First-principles data

We ran r2SCAN on a slab cut parallel to the (110) plane of Rh₅Ni intermetallic (≈8-Å-thick layer, film plane {100} in the underlying cubic frame, outermost Ni exchanged for Co) and found that its mean density of states in a window of roughly ±0.2 eV centred on EF is 1.321 states/eV per atom, its spin polarisation in the vicinity of the Fermi level is -7.75 % and its highest spin moment of any atom is 2.264 Bohr magnetons.

When the (11-20) face of BaIrNiCu intermetallic in R3m (film 8.4 angstroms in thickness) is calculated with rMS-RPBEl, the mean density of states in a window of roughly ±0.2 eV centred on EF is 1.038 states/eV per atom.

When CaLaZn intermetallic in I4mm is calculated with HSE06, the mean density of states in a window of roughly ±0.2 eV centred on EF is 0.787 states/eV per atom and the mean magnitude of the group velocity on the Fermi surface is 3.174 10⁵ m/s.

We ran HSE06 on the (001) face of MnCo₈ intermetallic in I4/mmm (film 3.5 angstroms in thickness) (remark: doubtful: the cells may be in different spin or electronic states, so their differences needn't come from the stated change) and found that its mean density of states in a window of roughly ±0.2 eV centred on EF is 0.137 states/eV per atom, its spin polarisation in the vicinity of the Fermi level is 99.11 % and its highest spin moment of any atom is 4.220 Bohr magnetons.

We ran HSE06 on a slab cut parallel to the (100) plane of Co₃Pt₂Ni₄ intermetallic (~11 Å thick, indexed on the ordered crystal's axes, outermost Ni replaced by Cu) and found that its mean density of states in a window of roughly ±0.2 eV centred on EF is 0.273 states/eV per atom, its spin polarisation in the vicinity of the Fermi level is -25.63 % and its highest spin moment of any atom is 2.344 Bohr magnetons.

When the (100) surface of paramontroseite VO2 in Pnma (9.3 Å film) is calculated with r2SCAN, the mean density of states in a window of roughly ±0.2 eV centred on EF is 0.303 states/eV per atom, the spin polarisation in the vicinity of the Fermi level is 100 % and the highest spin moment of any atom is 1.065 Bohr magnetons.

When the (010) face of Zr₈CN₂ in C2/m (film 3.8 angstroms in thickness) is calculated with r2SCAN, the mean density of states in a window of roughly ±0.2 eV centred on EF is 1.240 states/eV per atom.

When a sheet of TaMoS2Te2 in Pm (3 layers) is calculated with LDA, the mean density of states in a window of roughly ±0.2 eV centred on EF is 0.645 states/eV per atom.